First-principles data

We ran r2SCAN+rVV10 on CsNdHgSe$_3$ [Cmcm, no. 63] and found that its V$_{zz}$ at the Hg nucleus is -18.9 ×10²¹ V/m² and its η$_Q$(Hg) is 0.27.

We ran r2SCAN on Ti2TaPt [P42/mmc] and found that its V$_{zz}$ at the Pt nucleus is -7.50 ×10²¹ V/m² and its η$_Q$(Pt) is 0.85.

When Mg$_2$NiAuN [P4/mmm, no. 123] is calculated with r2SCAN, the V$_{zz}$ at the Au nucleus is -8.24 ×10²¹ V/m², the η$_Q$(Au) is 0.03, the Au NQCC (absolute value) is 109 MHz and the frequency of the uppermost Au NQR line is 54.5 MHz.

When Ti$_2$AuZn$_6$ [Cmmm, no. 65] is calculated with r2SCAN, the V$_{zz}$ at the Au nucleus is 7.63 ×10²¹ V/m² and the η$_Q$(Au) is 0.16.

We ran r2SCAN on CaAu$_4$Cd$_2$ [I4/mmm, no. 139] and found that its V$_{zz}$ at the Au nucleus is 11.4 ×10²¹ V/m² and its η$_Q$(Au) is 0.49.

We ran r2SCAN on Sr$_3$Pt$_2$ [R$\bar{3}$, no. 148] and found that its V$_{zz}$ at the Pt nucleus is -16.4 ×10²¹ V/m² and its η$_Q$(Pt) is 0.16.

We ran r2SCAN on TiAuZn [P-6m2] and found that its V$_{zz}$ at the Au nucleus is 20.7 ×10²¹ V/m² and its η$_Q$(Au) is 0.01.

When NiCuAu [C2/m, no. 12] is calculated with r2SCAN, the V$_{zz}$ at the Au nucleus is 8.74 ×10²¹ V/m², the η$_Q$(Au) is 0.12, the Au NQCC (absolute value) is 116 MHz and the frequency of the uppermost Au NQR line is 58.0 MHz.

When CaPt$_2$B [P6$_2$22, no. 180] is calculated with r2SCAN, the V$_{zz}$ at the Pt nucleus is 25.0 ×10²¹ V/m² and the η$_Q$(Pt) is 0.82.

We ran r2SCAN+rVV10 on Rb$_2$SrHgCl$_6$ [P2$_1$/c, no. 14] and found that its V$_{zz}$ at the Hg nucleus is -3.35 ×10²¹ V/m², its η$_Q$(Hg) is 0.96, its Hg NQCC (absolute value) is 31.4 MHz and its frequency of the uppermost Hg NQR line is 17.9 MHz.

When AuSb2P [Pmm2] is calculated with r2SCAN, the V$_{zz}$ at the Au nucleus is 9.57 ×10²¹ V/m², the η$_Q$(Au) is 0.05, the Au NQCC (absolute value) is 127 MHz and the frequency of the uppermost Au NQR line is 63.3 MHz.

We ran r2SCAN on LaPt$_6$B$_2$ [P6/mmm, no. 191] and found that its V$_{zz}$ at the B nucleus is -0.11 ×10²¹ V/m², its B NQCC (absolute value) is 0.112 MHz and its frequency of the uppermost B NQR line is 0.056 MHz.

We ran r2SCAN on ZrTaAu [P4/nmm] and found that its V$_{zz}$ at the Au nucleus is -15.6 ×10²¹ V/m², its η$_Q$(Au) is 0.00, its Au NQCC (absolute value) is 206 MHz and its frequency of the uppermost Au NQR line is 103 MHz.

We ran r2SCAN on PdAuGe$_2$ [P2$_1$/m, no. 11] and found that its V$_{zz}$ at the Au nucleus is 7.46 ×10²¹ V/m² and its η$_Q$(Au) is 0.63.

We ran r2SCAN on Ti$_4$PdPt [P4/mmm, no. 123] and found that its V$_{zz}$ at the Pt nucleus is -23.6 ×10²¹ V/m² and its η$_Q$(Pt) is 0.00.

When MnPt2Cu6 [C2/m] is calculated with r2SCAN, the V$_{zz}$ at the Pt nucleus is -4.58 ×10²¹ V/m² and the η$_Q$(Pt) is 0.92.